Calculated properties

crystal & symmetry & system & method & remark & result \\
\hline
LiMgNi$_{2}$Ti$_{8}$N$_{12}$ & C2/m, monoclinic & double counting: fixed, bands: pbesol, kelvin: 600 & PBEsol+DMFT at 600 K with a fixed double counting, paramagnetic & - & paramagnet's gap by DMFT 0.0 eV; mass enhancement by DMFT 3.21; electronic heat capacity coefficient γ by DMFT, per formula unit 97.1 mJ/(mol K²); paramagnet's largest lasting local moment along one axis by DMFT 0.60 μB; largest instantaneous local moment along one axis by DMFT 1.37 μB \\
Zr$_{2}$Ir$_{3}$Pt$_{3}$ & P4mm, tetragonal & - & r²SCAN & - & shear modulus 142 GPa; Young's modulus 362 GPa \\
HgCd$_{2}$BeTe$_{4}$ & Cmc2$_{1}$, orthorhombic & - & r²SCAN+rVV10 & - & energy of formation -0.39 eV/atom \\
SrB2O3(OH)2 & P21 & - & r²SCAN+rVV10 & - & volume 8.6 Å³/atom \\
La$_{2}$MoO$_{6}$ & P2$_{1}$/c, monoclinic & - & r²SCAN & - & bulk modulus 131 GPa \\
Au$_{2}$IrWSe$_{6}$ & Pm, monoclinic & - & r²SCAN+rVV10 & - & calculated band gap 0.00 eV \\
MnCu$_{2}$ & Pmma, orthorhombic & - & r²SCAN & - & energy of formation -0.03 eV/atom \\
CuVO$_{3}$ & R3c, rhombohedral & - & r²SCAN+U & not an altermagnet & spin polarisation of a current along its best direction 0.00 %; largest altermagnetic splitting 0.00 eV; mean altermagnetic splitting 0.000 eV \\
MgMn$_{4}$Ge$_{3}$ & P4mm, tetragonal & - & r²SCAN & - & net moment 0.03 μB/atom \\
Tl3In2O5(OH)5 & Pm & - & r²SCAN & - & electronic permittivity by r2SCAN 4.89 \\
Ba$_{2}$La$_{4}$Al$_{3}$Ti$_{2}$WO$_{18}$ & P1, triclinic & - & HSE06 & - & energy of formation -3.17 eV/atom \\
SrRu2O4 & I41/amd & - & r²SCAN & - & bulk modulus 157 GPa \\
Si3B4 & P-1 & - & r²SCAN & - & density 2.32 g/cm³; energy above competing phases 77 meV/atom; cohesive energy 5.49 eV/atom; states at Fermi level 0.22 per eV per atom \\
Hg$_{3}$P$_{2}$I$_{2}$ & R-3m, rhombohedral & (01-12) slab & r²SCAN+rVV10 & - & surface energy 0.31 J/m2 \\
arsenopyrite-type RuSbS & - & (100) slab & r²SCAN+rVV10 & - & surface energy 1.53 J/m2 \\
CeFeAl$_{3}$Si & P2$_{1}$/m, monoclinic & - & r²SCAN & - & net moment 0.00 μB/atom \\
titanium monohydride & F-43m, cubic & - & r²SCAN+rVV10 & - & volume 10.0 Å³/atom \\
Y$_{8}$Si & C2/m, monoclinic & - & r²SCAN & - & energy of formation -0.19 eV/atom \\
MnGaAs$_{2}$ & I-42d, tetragonal & - & r²SCAN & - & volume 23.1 Å³/atom \\
Fe$_{3}$Ni & P6$_{3}$/mmc, hexagonal & - & PBEsol & - & bulk modulus 223 GPa \\
Ca$_{6}$Mg$_{3}$Al & P2$_{1}$/m, monoclinic & (31-1) slab & r²SCAN & - & work function 3.16 eV \\
BaPbAc$_{2}$Ni$_{2}$Ru$_{2}$O$_{12}$ & R-3, rhombohedral & - & r²SCAN & the magnetic order is undecided & lead of parallel spins over the best other order -1 meV per magnetic atom \\
Sr$_{2}$CrOsO$_{6}$ & R-3, rhombohedral & - & r²SCAN+U & - & calculated least direct gap 1.77 eV \\
GdAlO2 & P21/c & - & r²SCAN & the magnetic order is undecided & largest atomic moment 7.28 μB; magnetisation 0.00 T; size of the spin polarisation at Fermi level 0.00 %; lead of parallel spins over the best other order -15 meV per magnetic atom \\
Heusler ScPd2Al & Fm-3m & - & r²SCAN & - & volume 15.9 Å³/atom \\
Mn6CrO7 & P-4m2 & - & r²SCAN+U & - & shear modulus 27 GPa; Young's modulus 74 GPa \\
Cs2AgSb & Cmcm & (100) surface & r²SCAN & - & surface energy 0.17 J/m2 \\
TiTaMn$_{2}$Ge$_{2}$ & P-62m, hexagonal & - & r²SCAN & - & energy of formation -0.46 eV/atom \\
YZr$_{2}$Te$_{3}$ & P-6m2, hexagonal & - & r²SCAN+rVV10 & - & energy of formation -1.21 eV/atom \\
Mn2O(PO4) & C2/c & - & r²SCAN+U & - & lead of the best altermagnetic order over the best other 0.0 meV per magnetic atom \\
Tl$_{4}$SnS$_{4}$ & C2/m, monoclinic & (001) slab & r²SCAN+rVV10 & - & ionization energy 4.53 eV \\
ZnAuF3 & Pmma & - & r²SCAN & - & energy of formation -1.75 eV/atom \\